Calculated properties

| crystal | symmetry | case | method | max. power factor/τ (T = 300 K) [×10¹⁰ W/(m K² s)] | max. power factor/τ (T = 600 K) [×10¹⁰ W/(m K² s)] | max. power factor/τ (T = 900 K) [×10¹⁰ W/(m K² s)] |
|---|---|---|---|---|---|---|
| GaSnF5 | C2/c | holes | r²SCAN+SOC | 18 | 24 | 26 |